First-principles data

We ran r²SCAN on interstitial copper diffusion in bulk 2H-WSe$_{2}$ (q = +1) (remark: this method missed its lab check) and found that its activation energy for migration in the (0 0 1) plane is 0.52 eV.
When the Mn$_{5}$Ge$_{2}$(021) surface (Ibam) (Mn-terminated, with Mn and MnGe$_{2}$ beneath) is calculated with r²SCAN, the surface energy is 1.34 J m-2.
We ran r²SCAN with HSE06 band edges on Cd$_{2}$OSe (I$\bar{4}$2d) and found that its p-type Fermi-level pinning energy relative to the valence band maximum is 0.18 eV and its n-type doping limit below the CBM is -1.94 eV.
We ran r²SCAN with HSE06 band edges on C$_\text{N}$ in Ba$_{3}$NF$_{3}$ (P2$_{1}$/m) and found that its ε(0/+1) − E$_{v}$ is 0.96 eV, its donor ionization energy (0/+1) is 1.32 eV, its acceptor ionization energy (-1/0) is 1.68 eV and its E$_{c}$ − ε(-1/0) is 0.59 eV.